RPBE gives the (221) surface of Pd3Cu5 (space group Cmmm) a H adsorption energy (RPBE) of -0.28 eV, a S adsorption energy (RPBE) of -1.04 eV and a difference in energy of adsorption (H minus S) at the GGA-RPBE level of 0.77 eV.